First-principles data

initially clean m-HfO2(001) after O → 2 F exchange at 11.4 O/nm² (rearranged structure), 1.05 nm² supercell | HSE06//r2SCAN+rVV10 (remark: a rebuilt layer, which a real surface needn't reach) | ΔE_vac vs. the unmodified surface (referenced to the potential deep in the slab) -0.50 eV
alpha-aluminum oxide (space group R-3c), Fe incorporated on the Al sublattice (Fe_Al), charge state +2, 3 unpaired electrons, free-carrier scattering neglected, defect concentration 1 × 10²⁰ cm⁻³ | r2SCAN + T-matrix and Boltzmann transport (remark: this method missed its lab check on dopants that give free carriers; the defect's scattering is probably a little low; leaves out scattering by the defect's spin or reorientation) | mean defect-induced phonon scattering rate at 2 THz 0.39 ns⁻¹ | mean defect-induced phonon scattering rate at 3 THz 2.3 ns⁻¹ | mean defect-induced phonon scattering rate at 4 THz 9.2 ns⁻¹ | mean defect-induced phonon scattering rate at 6 THz 110 ns⁻¹ | mean defect-induced phonon scattering rate at 8 THz 120 ns⁻¹ | mean defect-induced phonon scattering rate at 12 THz 130 ns⁻¹
amorphous 2:2:1 indium-gallium-zinc oxide, Ga atom (bonded to 5 O at 1.86 to 2.19 Å), sample 2, generated by quenching, no defect introduced | DFT (r2SCAN) (remark: such values missed their lab check; a learned potential made the glass; the sign means little, as η is near 1) | ⁷¹Ga quadrupolar coupling constant C_Q 15.7 MHz | asymmetry parameter of the nuclear quadrupole interaction 0.95
F-terminated β-Ga2O3(010) (11.6 F/nm²), reaction Ga(N2H4)* + N2H4(g) → Ga(N2H4)2* at a top Ga atom (originally bonded to 3 F and 2 O), 1.37 nm² supercell | RPBE//r2SCAN+rVV10 (remark: not checked against measurements; a state may be metastable; the surface is metastable, as it has a lower form) | ΔE of ligand uptake -0.06 eV
reaction SiBr* → Br* + Si* on Si-terminated C49-TiSi2(021) (axes a < c < b) | rev-vdW-DF2 (remark: not checked against measurements) | reaction energy with each species adsorbed separately -0.23 eV
MoOCl4/m-WO3(001) (clean surface), molecular adsorption, coverage 0.92 nm⁻² | r2SCAN+rVV10 (remark: not checked against measurements) | adsorption energy (negative if bound) -1.21 eV
InGaZnO4 (space group P2/m), Tc on Ga's site, with its cations ordered, in its lowest form at each charge | hybrid DFT (HSE06) (remark: not checked against measurements) | relaxation volume ΔV_rel of the +2 charge state, Fermi energy at the valence band edge 9.9 Å3 | V_rel (q = +2, EF = CBM) 17.3 Å3
gallium nitride (space group P63mc), H_i at the mixed-type threading dislocation (b = a+c), b = (1/3)⟨11-23⟩, u = [0001], gliding on (1-100), lowest-energy core of those found, linear defect density 1/(10.4 Å) | DFT (r2SCAN) (remark: not checked against measurements) | +1/-1 charge-state transition energy at the dislocation core, referenced to the bulk valence band edge 1.66 eV | Fermi level above the bulk VBM at which the defect in the bulk changes between charge states +1 and -1 2.22 eV
reaction MoCl5(g) + 5/2 CH3CH2OH(g) → Mo(s) + 5/2 CH3CHO(g) + 5 HCl(g) | optB88-vdW//rev-vdW-DF2 (remark: this method missed its lab check, putting depositions too far uphill) | E_elec(products) − E_elec(reactants) 3.12 eV | free energy of reaction, ΔGr, at 200 °C and a partial pressure of 1 bar for each gas -0.16 eV | free energy of reaction, ΔGr, at 300 °C and a partial pressure of 1 bar for each gas -0.70 eV | free energy of reaction, ΔGr, at 400 °C and a partial pressure of 1 bar for each gas -1.25 eV
α-cristobalite SiO2(101) with 4.9 single silanols per nm², gain peak (mostly the antisymmetric C-H stretch of CH3 bonded to N) in the infrared difference spectrum (after less before, reacting groups only, field normal to the surface, 20 cm-1 line width) of the step O-Hf(C5H5)(NMe2)2* → O-HfH(C5H5)(NMe2)* + MeN=CH2 (earlier: HfCp(NMe2)3 binds at O-H and loses NMe2 as HNMe2), 1.6 nm² cell | r2SCAN+rVV10 (remark: such values missed their lab check in r2SCAN+rVV10; the product may have lower forms) | harmonic frequency ω 3111 1/cm
adsorbed CH3N on Co(0001) | rev-vdW-DF2 | net charge of the adsorbed species by Bader analysis -0.59 e | Δφ on adsorption at 0.85 nm² per adsorbate -0.55 eV | wavenumber of the stiffest harmonic adsorbate mode 2991 1/cm
bare Si(100) in the p(2×2) buckled-dimer reconstruction, C atom (bonded to O and Cr; one of 5 alike) of intact adsorbed Cr(CO)6, adsorbate coverage of 0.85 per nm² | HSE06 ΔSCF on r2SCAN+rVV10 geometries (remark: its lab check passed, but had no case like this; less sure, as electrons probably drifted into a level that the hole pulls down) | binding energy Eb of the carbon 1s level with respect to the vacuum level of the surface without adsorbates (calibrated to one measured line) 292.36 eV
CoCl2(10-14), reaction Co* + 2 Cl* + HI(g) → Co vacancy + CoClI(g) + HCl(g) at a top Co atom (originally bonded to 5 Cl), 1.49 nm² cell | RPBE//r2SCAN+rVV10 (remark: r2SCAN+rVV10 missed its lab check on which materials etch) | energy change of the overall reaction per etched atom 0.67 eV
clean TiN (100) facet, reaction [C2H6N]* + Mo(PhEt)2 → [C2H6N]Mo(PhEt)* + PhEt (Mo(PhEt)2 = bis(ethylbenzene)molybdenum) at a full inhibitor layer of bis(dimethylamino)dimethylsilane (bound by SiMe2(NMe2)2 → SiC4H12N* + C2H6N*; 1.1 per nm²), less one molecule per cell,, surface cell area 1.78 nm² | optB88-vdW//r2SCAN+rVV10 (remark: not checked against measurements; a structure isn't fully relaxed; from a constrained structure, not a true saddle; its electronic state is in doubt; the true top may be higher) | ΔETS (vs. separated reactants) 1.19 eV
MgAl2O4 spinel (space group Fd-3m), interstitial Cl | DFT (r2SCAN) (remark: this charge state isn't settled) | nearest-neighbour distance dNN of Cl (neighbour: O), charge +3 1.60 Å
amorphous ternary oxide containing indium and gallium in a mole ratio of 1 to 1, O atom (of those within 4 Å) whose 1s level changes most at an O vacancy (charge 0) | LAK with a full core hole on r2SCAN geometries (remark: such values missed their lab check; a learned potential made the glass; some sites may ionize in a larger cell; some sites aren't minima in HSE06; some sites include a lasting rearrangement of the glass) | change in centroid energy of an atom's O K-edge absorption on introducing the defect, average of 16 sites -0.02 eV | O K-edge absorption centroid shift relative to the same atom without the defect, minimum over 16 sites -0.37 eV | O K-edge XAS center-of-mass shift relative to the same atom with no defect (top of the range over 16 sites) 0.34 eV | variability (1 SD) of the shift in the intensity-weighted mean energy of the O K-edge absorption across 16 sites 0.19 eV
the gas-phase reaction WCl6 + SiH4 → WHCl5 + SiH3Cl | r2SCAN-D4//ωB97M-V (remark: not checked against measurements) | enthalpy of activation, ΔH‡, at T = 298 K for a single step, with separated reactants as the zero of enthalpy 107.4 kJ mol⁻¹
reaction Mo(N(CH3)2)* + H* → Mo* + HN(CH3)2* on Si-terminated hexagonal MoSi2(10-11) | rev-vdW-DF2 (remark: the saddle is only one stage's, and another may be higher; DFT didn't follow the whole path) | Mo-N bond length in the transition state (breaking bond) 2.08 Å | dTS(N-H), forming bond 1.66 Å | imaginary frequency of the transition state (magnitude, rigid slab) 745 1/cm | net Bader charge of the adsorbate at the transition state -0.02 e | ZPE difference between transition state and initial state -0.06 eV
osmium (space group P63/mmc), twin-like I3 (T2) stacking fault on (0001) planes | LDA on r2SCAN geometries (remark: not checked against measurements) | fault energy per unit area 974 mJ/m²
OSG network (SiCOH) of composition Si30C10O55H30 with a third as many CH3 groups as silicon atoms, one He atom, energetically preferred site in one glass model, centered 2.74 Å from the nearest atom of the unperturbed network, closest approach He–H at 2.76 Å, guest at rest | r2SCAN+rVV10 (remark: the glass is a bond-switching model) | ω_harm of the guest (highest mode, fixed host) 70 1/cm
the gas-phase abstraction MoO2Cl2 + SiH3 → MoO2Cl + SiH3Cl | r2SCAN-D4//ωB97X-D3(BJ) (remark: the same calculation in ωB97M-V missed its lab check on transition metals' reaction enthalpies) | enthalpy change from reactants to products at 298 K -14.9 kJ mol⁻¹
clean ruthenium (0001) surface, reaction [CH3O3S]* + Ru(tmm)(CO)3 → [CH3O3S]Ru(tmm)(CO)2* + CO (Ru(tmm)(CO)3 = tricarbonyl(trimethylenemethane)ruthenium) at a full inhibitor layer of methanesulfonic acid (bound by MeSO3H → CH3SO3* + ½ H2; 5.7 per nm²), cell footprint 1.57 nm², gas pressure set to 10 Pa | transition-state theory on rev-vdW-DF2//r2SCAN+rVV10 (remark: not checked against measurements; a product has no bond to the surface, and might desorb; an unconfirmed saddle; with estimated vibrations) | log10 of the reverse rate constant in s⁻¹ at 250 °C 2.0
defect-free freestanding 1H-MoS2 monolayer with one He atom on it, activated complex for permeation | HSE06-D3(BJ) on r2SCAN+rVV10 geometries | size of the largest atomic moment that opposes the main one (in its PAW sphere) 0.74 μB | size of the largest atomic moment (in its PAW sphere) 0.74 μB | calculated Γ-point band gap (81-atom sheet supercell) 1.49 eV
gaseous SnCl3(NCO), name: trichloro(isocyanato)tin | PBE0-D3(BJ)//ωB97X-D3(BJ) (remark: not checked against measurements) | vertical ionization potential 11.23 eV | adiabatic ionization potential 10.75 eV | VEA 1.30 eV | adiabatic electron affinity 2.57 eV | VDE (anion) 3.86 eV
lone Se adatom on free-standing phosphorene-like (puckered) monolayer SnSe | r2SCAN+rVV10 with spin–orbit coupling (remark: one charge is never the lowest in HSE06 (negative U); such values missed their lab check) | (2+/+) thermodynamic transition level above the valence band edge -0.25 eV | (2+/+) thermodynamic transition level below the conduction band edge 1.55 eV | position of the +2/+1 defect transition level relative to E_vac -4.89 eV | (+/0) thermodynamic transition level above the valence band edge -0.36 eV | donor ionization energy (+/0) 1.66 eV | position of the +1/0 defect transition level relative to E_vac -5.01 eV
clean tungsten (110) surface, reaction ZrCl4 → ZrCl3* + Cl* at a full inhibitor layer of (dimethylamino)trimethylsilane (bound by SiMe3(NMe2) → SiC5H14N* + ½ H2; 2.0 per nm²), less one molecule per cell,, surface cell area 1.48 nm² | r2SCAN+rVV10 (remark: not checked against measurements) | ΔETS (vs. separated reactants) -3.56 eV | energy barrier with respect to the adsorbed state 0.36 eV | adsorbed-product state energy with respect to the isolated reactants -3.56 eV
interstitial H in amorphous In-Ga-Zn oxide (In:Ga:Zn = 1:3:2), 168-atom sample no. 4 | DD-PBE0 + transition-state theory with r2SCAN prefactors (remark: a learned potential made the glass; the activation energy is too high, to judge by measurements) | Ea of defect diffusion in charge state +1, 100–400 °C 1.26 eV | log₁₀(D₀ / cm² s⁻¹) for charge state +1, 100–400 °C -1.4
[Zn(C7H6N2)(OH)(H2O)2]+ (solvent: water), tetrahedral, singlet, ligand bound by 1 ring N, protonated at ring N; ligand, in any protonation state: benzimidazole | ωB97M-V/SMD//B3LYP-D4 with no outer waters | intrinsic atomic orbital partial charge on zinc 1.55 e | intrinsic atomic orbital charge on the benzimidazole ligand 0.13 e | mean IAO charge of the aqua ligands 0.07 e | sum of IAO atomic charges over the OH ligand -0.82 e | IAO charge on the most positive H 0.442 e
an O vacancy with added S near the interface of amorphous SiO2 on amorphous InGaZnO4, 1.2 Å into the amorphous InGaZnO4 from interface 2 | DFT (r2SCAN) (remark: one site in one model; includes a wider rearrangement of the stack; a lower structure may be missing; not checked against measurements) | passivation reaction energy (negative if exothermic) exchanging atoms with orthorhombic S8 (Fermi level at mid-gap of amorphous InGaZnO4) -0.95 eV | passivation reaction energy using H2S as the source and giving off H2 (negative for exothermic), with EF at mid-gap of amorphous InGaZnO4 -0.67 eV
H-covered 2×2 InP(001) surface, neutral Si atom on P's site, 1 H atom per dimer, A_cell = 1.39 nm² | rev-vdW-DF2//r2SCAN+rVV10 (remark: r2SCAN+rVV10 missed its lab check) | segregation energy from the ninth atomic layer to the top atomic layer (a covered site) (negative if favourable) -0.89 eV | segregation energy from the ninth atomic layer to the top atomic layer (a threefold site next to one anion) (negative if favourable) -0.38 eV | segregation energy from the ninth atomic layer to the third atomic layer (negative if favourable) -0.58 eV | segregation energy from the ninth atomic layer to the fifth atomic layer (negative if favourable) -0.08 eV | segregation energy from the ninth atomic layer to the seventh atomic layer (negative if favourable) -0.09 eV
nickel disilicide(221) surface, fluorite-type, no reconstruction, stoichiometric stepped surface with (111) terraces ending in a full Si-Ni-Si layer, edge termination ranked most stable by PBEsol at the midpoint of the chemical potential range, minimum coordination number 6 (on Ni) | r2SCAN+rVV10 on rescaled PBEsol geometries (remark: not checked against measurements) | workfunction 4.8 eV
interstitial B at the Σ5 (310)[001] symmetric tilt grain boundary in L12 Al3Sc, one solute per 1.06 nm² of boundary area | RPBE (remark: not checked against measurements) | Rice-Wang ΔW_sep per solute, no solute migration to a better surface site after cleavage (< 0 embrittling) 0.34 eV